First-principles data

Compound & System & Method & Remark & E_seg at the most stable site vs. the same site type in bulk MoSi2 (negative if bound) [eV] \\
\hline
Mn_Si at the (112)[1-10] STGB in C11b MoSi2 & areal solute density 1.22 atoms/nm² & GGA-PBEsol & not checked against measurements & -0.86 \\